Task: estimate the optB88-vdW//rev-vdW-DF2 result for the reaction cod* → cyclo[CH2CH2CHCHCH2CHCHCH]* + H* on Al/Cu-terminated θ-CuAl2(101) (cod: 1,5-cyclooctadiene) (remark: not checked against measurements).
Answer: energy of reaction with all species adsorbed separately 0.09 eV

Q: What does rev-vdW-DF2 give for the surface reaction CH$_3$OH_ads → CH$_2$OH_ads + H_ads on Mo(110) with 2.9 × 10¹⁴ cm⁻² of preadsorbed (CH$_3$)$_3$CN (surface cell area 1.75 nm²) (remark: not checked against measurements)?
A: The energy of reaction with all species adsorbed separately is -0.71 eV.

Q: What does rev-vdW-DF2 give for the surface reaction H$_2$(a) → 2 H(a) on iridium (211) precovered with 2.2 MeCp per square nanometre (surface cell area 1.82 nm²) (remark: not checked against measurements; it may split as it lands)?
A: The energy of reaction with all species adsorbed separately is -1.01 eV.

Task: estimate the r²SCAN+rVV10//rev-vdW-DF2 result for CH$_4$* → CH$_3$* + H* on the Al-terminated NiAl(100) surface (remark: not checked against measurements).
Answer: energy of reaction with all species adsorbed separately -0.74 eV

Q: What does RPBE//rev-vdW-DF2 give for the elementary step Pt(CH$_3$)* + * → Pt* + CH$_3$* on Pt(111) (remark: this method puts whole depositions too far uphill)?
A: The energy of reaction with all species adsorbed separately is 0.38 eV.

Task: estimate the r²SCAN+rVV10//rev-vdW-DF2 result for the reaction Al(EtCp)Cl* → Al(EtCp)* + Cl* on Al-terminated Ni2Al3(10-11) (remark: this method puts whole depositions too far uphill).
Answer: energy of reaction with all species adsorbed separately -0.26 eV

Task: estimate the optB88-vdW//rev-vdW-DF2 result for the reaction Ni(CH2CHCH2)(Cp)* + O* → Ni(CH2CHCH2)* + cyclo[CH(O)CHCHCHCH]* on Ni(111) (remark: this method puts whole depositions too far uphill).
Answer: energy of reaction with all species adsorbed separately -0.49 eV

Q: What does rev-vdW-DF2//r²SCAN+rVV10 give for the etch step SOCl2(g) → Cl (on 1 Ni) + SOCl (on 2 Ni and 1 O), with the surface's Ni-O parted (SOCl2 breaking its S-Cl bond) on clean NiO(100) (1.38 nm² surface cell) (remark: not checked against measurements; no Hubbard U)?
A: The reaction energy relative to the separated reactants is -1.58 eV.